Pt [Fm-3m], S_Pt at the ISF on the (111) plane by r2SCAN meta-GGA -> Bader charge on S at the site closest to the fault plane -0.05 e, net atomic charge of S from Bader analysis, far from the fault -0.02 e, relaxation volume far from the fault 3.1 Å3
β-Si3N4(0001) terminated with 6.0 NH2 and 6.0 NH groups per nm², reaction N-H* + As(NMe2)3 → N-As(NMe2)2* + HNMe2 (first ligand exchange), in-plane supercell area of 1.50 nm² by HSE06-D3(BJ)//r2SCAN+rVV10 with a ωB97M-V cluster correction (remark: not checked against measurements; includes a rearrangement after desorption) -> E_des of the gas-phase product -1.28 eV
O vacancy near the SiO2/Si0.5Ge0.5(001) interface, with Si0.5Ge0.5 strained to Si, distance to interface 1 = 4.2 Å, in a-SiO2, Si coordination number 2 by TASK (remark: one site in one model; shallow levels aren't counted) -> lowest-energy charge state over the entire Si0.5Ge0.5 bandgap 0.00 e
BSG (Si30B8O72, B:Si = 4:15), reaction Si-O + NH3 → Si-NH2 + H-O of one molecule with one Si-O bond, for one representative 1.61 Å Si–O bond, attacked Si coordinated by 4 O, leaving O by 2 Si, Si–O–Si angle 144° by PBE0-D3(BJ) on r2SCAN+rVV10 geometries (remark: barely checked against measurements; the glass is a bond-switching model; probably about 0.2 eV too low, to judge by coupled cluster on molecules) -> ΔE‡ (relative to the separated gas molecule and glass) 1.59 eV, E_act with respect to the molecule's most favorable state next to the bond 1.96 eV
the reaction AlClF2* → AlF2* + Cl* on Al/Ru-terminated RuAl(110) by harmonic transition-state theory on rev-vdW-DF2 (remark: this method missed its lab check on barriers) -> log10(kf/s⁻¹) at 200 °C 11.5, log10(kf/s⁻¹) at 300 °C 11.7, log10(kf/s⁻¹) at 400 °C 11.9, log10(k_rev/s⁻¹) at 300 °C, per site at unit coverages 11.5, common logarithm of the reaction probability per molecule striking the surface from the gas at 300 °C 0.0
O migration (inward) at TaSi2(10-12) (Si termination), 9.8 O/nm² adlayer (10/cell), weakest-bound atom, subsurface ≤ 2.15 Å deep → 2.15–4.3 Å deep, most stable site of each range, rest on the surface by r2SCAN+rVV10 + harmonic transition-state theory on rescaled rev-vdW-DF2 geometries and vibrations (remark: not checked against measurements; the saddle leads to a state with a displaced host atom) -> rate constant at 200 °C expressed as log₁₀(k/s⁻¹) -31.6, rate constant at 300 °C expressed as log₁₀(k/s⁻¹) -23.8, rate constant at 400 °C expressed as log₁₀(k/s⁻¹) -18.4
β-ZrF4(100), ligand transfer F* + Ga(NMe2)3 → NMe2* + GaF(NMe2)2, which hands NMe2 to a top Zr atom (originally bonded to 6 F), 1.54 nm² cell by r2SCAN+rVV10 (remark: this method missed its lab check on barriers; a lower path may exist) -> reaction barrier with respect to the adsorbed reactant 0.64 eV, relative energy of the transition state, with the separated reactants as zero -1.33 eV, reverse activation barrier relative to the adsorbed products 0.10 eV
silanol-terminated SiO2 (α-cristobalite, (101) face) with 4.9 single ≡Si–OH sites per nm², surface O atom (bonded to Si, and to Mn of the adsorbate; 0.4 Å below the adsorbate-free surface's top heavy atom) beside the adsorbed product of the step O-Mn(EtCp)* + H2O → O-Mn(OH)* + EtCpH (earlier: Mn(EtCp)2 binds at O-H and loses EtCp as EtCpH), 0.61 nm⁻² coverage by HSE06 ΔSCF on r2SCAN+rVV10 geometries (remark: its lab check passed, but had no case like this; the product may have lower forms) -> O 1s core-level binding energy (CLBE, from the surface's pre-adsorption vacuum level, aligned to one measured peak) 536.50 eV, O 1s binding energy shift relative to the substrate peak -1.45 eV
BP (space group F-43m) doped with 6.7×10²⁰ cm⁻³ Ge occupying 1.56% of the B sublattice, neutral dopants arranged periodically, fixed undoped r2SCAN cell, without spin-orbit interaction by LAK on r2SCAN geometries (remark: not checked against measurements) -> ratio of doped to pristine band group velocity at the Fermi level, with supercell folding corrected for 1, Bloch character of the unfolded band at the Fermi energy 87 %, contribution of germanium orbitals to the band on the Fermi surface (FS) 4.2 %, contribution of the replaced host atom to the band at the Fermi surface before doping 0.6 %
O vacancy in the interfacial region between an amorphous Al2O3 film and the ZnO(11-20) substrate, distance to interface 1 = 2.1 Å, in a-Al2O3, Al coordination number 3 by HSE06 hybrid DFT (remark: one site in one model; one charge is only metastable; not converged with the cell's size; a charge may be bound only by the small cell; a lower structure may be missing; this method missed its lab check) -> thermodynamic charge-state transition energy (+2/+1) from the valence band top of ZnO 4.51 eV, trap depth below the ZnO conduction band edge, +2/+1 transition -1.99 eV, Fermi level above the amorphous Al2O3 VBM at which charge states +2 and +1 have equal formation energy 4.38 eV, Ec − E(+2/+1), amorphous Al2O3 1.06 eV
heterobilayer with HfS2 on top of polar CuBiP2S6, √3×√3/1×1 supercell, twist angle 30°, polar layer strained to match, its polarization pointing toward HfS2, which is on its Cu side by HSE06 on r2SCAN+rVV10 geometries (remark: not checked against measurements) -> VBO (HfS2 − polar layer) -0.612 eV, valence band maximum of HfS2 relative to the vacuum level below the polar layer -7.384 eV, conduction band offset of HfS2 relative to the polar layer -1.465 eV, conduction-band minimum (CBM) energy of HfS2, with the vacuum level below the polar layer set to zero -5.291 eV
the aqueous cleavage of the Si-Si bond of Si(SiH3)(OH)2-SiH3 (a cluster model of silicon) by F⁻, no further explicit waters, etchant at 1 mol/L, associative path by r2SCAN-D4/SMD//B3LYP-D4 (remark: this method missed its lab check; with so few waters the separated reactants lie too high, so the etchant seems too reactive) -> G(product complex) − G(separated reactants) at 25 °C -145.9 kJ mol⁻¹
antipolar orthorhombic (Pbca) Hf0.25Zr0.75O2 with Sr on 3.12% of the cation sites and compensating vacancies on 1.56% of the O sites, stress-free, one quasi-random Zr24Hf7SrO63 cell by r2SCAN meta-GGA (remark: not checked against measurements) -> energy relative to the polar orthorhombic Pca2_1 phase -11.5 meV per formula unit
vapor-phase SiCl2 insertion into a bond of NiCl2 producing Ni(SiCl3)Cl by r2SCAN-D4//ωB97X-D3(BJ) (remark: the same calculation in ωB97M-V missed its lab check on transition metals' reaction enthalpies; an atom bridges the metal and another atom in the product) -> reaction enthalpy ΔHr (298 K) -168.0 kJ mol⁻¹
Si3H8* ⟶ SiH3SiH2SiH2* + H* on a 7.6 nm⁻² Si-precovered, Si-terminated IrSi(011) surface (b < a < c), in-plane cell area 1.57 nm² by optB88-vdW//rev-vdW-DF2 (remark: the same calculation in rev-vdW-DF2 missed its lab check on clean surfaces' barriers) -> transition-state energy relative to the adsorbed reactant 0.51 eV, reverse reaction barrier with respect to separately adsorbed products 1.53 eV, ETS relative to the gas-phase reactant -0.17 eV
amorphous In-Ga-Zn-O (In:Ga:Zn = 1:1:2), Ga atom (bonded to 5 O; to 4 O without the defect; 3.14 Å from the defect) at an O vacancy with one H 3.1 Å away (charge -1; as H on metal; the missing O was bonded to 2 Ga and 1 Zn; the metals nearest to the vacant site are In at 1.8 Å, Zn at 2.1 Å, Ga at 2.7 Å, In at 3.0 Å and Ga at 3.1 Å) by LAK on r2SCAN geometries (remark: such values missed their lab check; a learned potential made the glass; it may ionize in a larger cell; metals trap two of the electrons, and in HSE06 such forms are almost never as stable as charge +1) -> ⁷¹Ga quadrupole coupling C_Q (eQV_zz/h) 17.3 MHz
ordered Hf0.5Zr0.5O2 [Pc], titanium–scandium defect pair (Ti_Hf–Sc_Hf), polar orthorhombic phase, Hf and Zr in alternate (001) planes, charge 0, spin 1/2, about C1 symmetry, nucleus: Sc with 7 O at 2.10 to 2.32 Å, part of the defect, 2.16 Å from the atom with the most spin by HSE06 hybrid DFT (remark: a lower, rearranged state exists) -> net spin within the atom's Voronoi cell -0.009 electrons, local s-channel spin population (PAW-sphere projection) -0.001 electrons, Np↑ − Np↓ in the atom's PAW sphere -0.002 electrons, d-orbital spin population in the atom's PAW sphere -0.009 electrons
phosphorus vacancy near the interface of Al2O3 with the In-terminated (001) surface of InP, depth 8.0 Å into InP from interface 1 (top cation-terminated InP(001)/Al2O3 interface), bonded to 4 In by TASK (remark: one site in one model; shallow levels aren't counted) -> equilibrium charge state with EF = E_VBM of InP 1 e, lowest-energy charge state with the Fermi level at the InP CBM -1 e
Sn (single atom) / free-standing pristine 1L 1T-PtS2 by rev-vdW-DF2 on r2SCAN+rVV10 geometries (remark: the same calculation in r2SCAN+rVV10 missed its lab check; may not be converged; at its deepest site the atom has taken the place of one Pt, which it pushed off) -> E_bind at the most favourable binding site, free-atom reference, positive when bound 2.08 eV
HfSiO4 [I41/amd], yttrium–silicon defect pair (Y_Hf–Si_Hf), defect charge of -1 by r2SCAN meta-GGA -> Bader charge on a single Si atom at 4.4 Å from the defect centre 3.19 e
Si(100)-(2×1), with one F on each dimer atom, etch step (*Si)SiF3 + Cl(g) → *Si• + SiClF3(g) (Cl• breaking the last Si-Si back bond; once the site has reacted with 2 F2), 1.18 nm² cell by r2SCAN+rVV10 (remark: this method missed its lab check on barriers; a barrierless path may exist; semilocal DFT tends to lower or remove radicals' barriers) -> reaction barrier with respect to the adsorbed reactant 0.14 eV
clean (-111)-oriented monoclinic HfO2 surface, F atom (in F5W; bonded to W; 2.8 Å above the adsorbate-free surface's top heavy atom) of the adsorbed product of the step WF6 → WF5* + F*, 0.76 nm⁻² coverage by HSE06 ΔSCF on r2SCAN+rVV10 geometries (remark: its lab check passed, but had no case like this; the product may have lower forms) -> F 1s core-level binding energy (CLBE, from the surface's pre-adsorption vacuum level, aligned to one measured peak) 690.10 eV
GaP, vacancy–tellurium defect pair (V_P–Te_P), charge +2, atom: P with 4 Ga at 2.31 to 2.39 Å, 3.8 Å from the defect by PBEsol ΔSCF on r2SCAN geometries (remark: such values missed their lab check, which had only other elements; one k-point can split like atoms by about 0.3 eV) -> P 2p BE shift vs. pristine crystal 0.71 eV
amorphous In-Ga-Zn-O (In:Ga:Zn = 5:1:3), O atom (bonded to 1 In, 1 Ga and 2 Zn; 2.56 Å from the defect) at an O vacancy holding one H (charge -1; as H on metal; the missing O was bonded to 2 In and 2 Zn; nearest metals In at 1.6 Å, In at 2.0 Å, Zn at 2.1 Å, Zn at 3.2 Å and Zn at 3.5 Å) by LAK on r2SCAN geometries (remark: such values missed their lab check; a learned potential made the glass; metals trap two of the electrons, and in HSE06 such forms are almost never as stable as charge +1) -> ¹⁷O NMR quadrupolar coupling parameter C_Q 2.05 MHz